DFT results

GaSbO3 (space group Cc) / r²SCAN / electron DOS mass m_de: 0.64 m₀ / effective density of states in the conduction band at 300 K: 1.3e+19 per cm³ / energy of the next conduction band above the lowest one: 2.36 eV / hole effective mass: 3.0 m₀ / density-of-states mass m_d* for holes: 4.8 m₀ / valence-band effective DOS at 300 K: 2.6e+20 per cm³